According to LAK on r2SCAN geometries, a Zn atom (bonded to 5 O; 3.34 Å from the defect) at interstitial H (charge -1; as H on metal; nearest metals Zn at 1.8 Å, In at 1.9 Å, Zn at 2.7 Å, Ga at 2.7 Å and In at 2.8 Å) in a-InGaZnO4 at a low density of 5.24 g/cm³ (remark: such values missed their lab check; a learned potential made the glass; usually not the lowest form at this charge; includes a lasting rearrangement of the glass) has a quadrupole coupling C_Q of ⁶⁷Zn of 18.4 MHz.